SrMgZn2In in Imm2 by DFT (r2SCAN) -> ρλ product along the least favorable axis 14.8 ×10⁻¹⁶ Ω m²
ordered Mg0.5Zn0.5Rh2Al in No. 123 by DFT (r2SCAN) -> ρλ product along the least favorable axis 13.4 ×10⁻¹⁶ Ω m²
MgPdSi in No. 14 by DFT (r2SCAN) -> ρλ product along the least favorable axis 23.9 ×10⁻¹⁶ Ω m²
Sc3Au2Al in P4/mmm by DFT (r2SCAN) -> ρλ product along the least favorable axis 23.2 ×10⁻¹⁶ Ω m²